Formula & System & Method & Remark & Result \\
\hline
Pca2_1 ZrO$_{2}$ (001) slab in vacuum (6 cation layers) & polar axis c, at -1.5% biaxial strain, with 1 × (OH⁻ added on the positive face and H⁺ added on the negative face) per 26 Å² cell & r2SCAN on r2SCAN+rVV10 geometries & not checked against measurements; rough, as the bare film leaves this phase & reaction energy ΔE per +/− charge pair deposited on the surfaces of the adsorbate-free slab, with H$_{2}$O as reactant (negative if downhill) -0.412 eV \\
Pca2_1 Hf$_{0.5}$Zr$_{0.5}$O$_{2}$ (101) slab in vacuum (12 cation layers) & polar axis c, Hf and Zr in alternate planes, with 3 H2O taken up on each face and 1 × (H⁺ taken off on the positive face and H⁺ added on the negative face) per 37 Å² cell & r2SCAN+rVV10 & not checked against measurements; the bare film is only metastable & ΔE$_{ads}$ per cell for H$_{2}$O on the clean film (negative for exothermic adsorption) -11.084 eV \\